Calculated properties

1. TiPdGe (space group P-62m), -2% uniaxial strain along [11-20]: vdW-DF-cx D(E) averaged from about 0.2 eV below to about 0.2 eV above EF 0.497 states/eV per atom
2. LaNdH6 (space group R-3m): DFT (LDA) (remark: doubtful) D(E) averaged from about 0.2 eV below to about 0.2 eV above EF 0.810 states/eV per atom, spin polarisation of the electronic states near the Fermi level 96.79 %
3. NiFe (space group Pm-3m): DFT-PBEsol D(E) averaged from about 0.2 eV below to about 0.2 eV above EF 1.632 states/eV per atom, spin polarisation of the electronic states near the Fermi level -81.75 %, max. atomic spin moment ms 2.786 μ_B [lab value: Fe0.5Ni0.5 (alloy, Fm-3m): ordered moment 2.54 μB (single crystal, for Fe, 300 K, disordered, neutron scattering)]
4. β-niobium subnitride (space group P-31m): revTPSS (remark: doubtful: the k-mesh, or the interpolation on it, may be too coarse) D(E) averaged from about 0.2 eV below to about 0.2 eV above EF 0.377 states/eV per atom
5. Mn2S2Se, nanosheet: DFT-PBEsol D(E) averaged from about 0.2 eV below to about 0.2 eV above EF 0.480 states/eV per atom, max. atomic spin moment ms 3.666 μ_B
6. Hf2ZrCN2 (space group I4/mmm): DFT-PBE D(E) averaged from about 0.2 eV below to about 0.2 eV above EF 0.252 states/eV per atom
7. delta-bismuth sesquioxide (space group Pn-3m): DFT-PBEsol (remark: doubtful) D(E) averaged from about 0.2 eV below to about 0.2 eV above EF 0.404 states/eV per atom
8. AgInSb2 (space group P-6m2): DFT (LDA) (remark: doubtful) D(E) averaged from about 0.2 eV below to about 0.2 eV above EF 0.520 states/eV per atom
9. CdRuPBi (space group R3m): DFT-PBE D(E) averaged from about 0.2 eV below to about 0.2 eV above EF 0.566 states/eV per atom, mean magnitude of the group velocity on the Fermi surface 5.005 10⁵ m/s
10. WRuIrCo (space group Pmmm), uniaxial [100] strain of -1.5%: DFT-PBEsol D(E) averaged from about 0.2 eV below to about 0.2 eV above EF 0.528 states/eV per atom, mean magnitude of the group velocity on the Fermi surface 4.663 10⁵ m/s, strain-induced change in total energy 3.401 meV per atom, uniaxial tensile stress (negative in compression) -5.438 GPa
11. HfTi4C2N3 (space group Imm2), biaxial ε∥ = +2%, (001) plane: DFT-PBE D(E) averaged from about 0.2 eV below to about 0.2 eV above EF 0.334 states/eV per atom, strain-induced change in total energy 14.19 meV per atom, average in-plane stress (tensile positive) 10.86 GPa
12. tungsten monophosphide (space group P63mc): DFT-PBE D(E) averaged from about 0.2 eV below to about 0.2 eV above EF 0.659 states/eV per atom
13. TlGeN2 (space group P63/mmc): DFT-PBEsol D(E) averaged from about 0.2 eV below to about 0.2 eV above EF 0.330 states/eV per atom
14. AuBiAsBr (space group R3m), uniaxial [1-100] strain of +0.8%: PBE+D3(BJ) D(E) averaged from about 0.2 eV below to about 0.2 eV above EF 0.133 states/eV per atom, strain-induced change in total energy 0.241 meV per atom, uniaxial tensile stress (negative in compression) 0.316 GPa
15. Fe5Cu4Pt (space group P4/mmm): DFT-PBEsol D(E) averaged from about 0.2 eV below to about 0.2 eV above EF 0.788 states/eV per atom, spin polarisation of the electronic states near the Fermi level -57.59 %, max. atomic spin moment ms 2.613 μ_B
16. antiperovskite Fe3GaC: DFT (r2SCAN) D(E) averaged from about 0.2 eV below to about 0.2 eV above EF 0.811 states/eV per atom, spin polarisation of the electronic states near the Fermi level -48.48 %, max. atomic spin moment ms 2.012 μ_B